Crystal  Symmetry  System  Functional  Remark  Result
diamond (carbon)  -  Ir at a substitutional site (Ir_C), q = -1  r2SCAN  -  Ir self-force constant along the softest principal axis 54.5 eV/Å²; on-site force constant of Ir along the intermediate principal axis 54.5 eV/Å²; on-site force constant of Ir along the stiffest direction 63.4 eV/Å²
zinc-blende GeSi  F-43m  Ir on Si's site, ordered model, charge +1  PBEsol  from a small supercell, whose images affect the defect strongly  isotropic on-site force constant of Ir 16.7 eV/Å²